Calculated properties

C4H5N3S (P-1) | r2SCAN+rVV10 | m_e* 2.10 m_0
ScRhIr2B2 (Cmmm) | r²SCAN | G 131 GPa | tensile modulus 337 GPa | Poisson's ratio σ 0.28 | ρ 12 g/cc | bulk modulus (K) 259 GPa | Ranganathan–Ostoja-Starzewski anisotropy index 0.08
Ba2AgPaS5 (Cmc2_1) | r2SCAN+rVV10 | theoretical smallest direct gap 1.09 eV | theoretical fundamental gap including spin–orbit effects 0.72 eV
HfRuSn (P-62m) | r²SCAN | ΔE_f -0.55 eV per atom
Ni7GeSb2 (I4/mmm) | r²SCAN | magnitude of the Sb quadrupole coupling constant 140 MHz | highest zero-field quadrupole resonance frequency of the Sb nuclei 42.0 MHz
ScMg3Co8 (P3m1) | r²SCAN | bulk modulus K 129 GPa
Hf3TaV8 (P3m1) | r²SCAN | N(E_F) including spin-orbit coupling 1.28 per eV per atom | spin-orbit-corrected cohesive energy E_coh 5.23 eV per atom
CaSn (I4/mmm) | r²SCAN | volume-normalised absorption cross-section of a small spherical particle in water over 400–700 nm 19 μm²/μm³ | volume-normalised absorption cross-section of a small spherical particle in water over 700–1350 nm 5.4 μm²/μm³